Simulation summary

BEEF-vdW predicts that AuNiSrZn in R3m has a heat of formation of -0.31 eV/atom.